{"compound": "Ba3Re2NiO9", "space_group": "P63/mmc", "method": "PBE+U", "formation energy [eV/atom]": -2.46}